Computed values

- Pt2Mg4CaSr (Amm2, no. 38): r2SCAN meta-GGA interband contribution to ε_2 at 3 eV 6.5, interband contribution to ε_2 at 5 eV 2.9
- BaPdSc2Se4 (Cmcm): r2SCAN meta-GGA mean atoms-in-molecules (AIM) basin volume for Ba 25.6 Å^3, mean atoms-in-molecules (AIM) basin volume for Pd 19.9 Å^3, mean atoms-in-molecules (AIM) basin volume for Sc 11.5 Å^3, mean atoms-in-molecules (AIM) basin volume for Se 30.8 Å^3
- O1-cobalt(IV) oxide (P-3m1, no. 164): GW (G0W0 from HSE06) calculated energy band gap 2.00 eV
- GaNa4Cl5 (C2/m, no. 12): r2SCAN meta-GGA occupation n_4s per Ga atom 1.9, VBM-referenced center of mass of the occupied Ga 4s partial DOS -2.51 eV, occupation n_4p per Ga atom 0.9, occupation n_3p per Cl atom 5.7, VBM-referenced center of mass of the occupied Cl 3p partial DOS -2.39 eV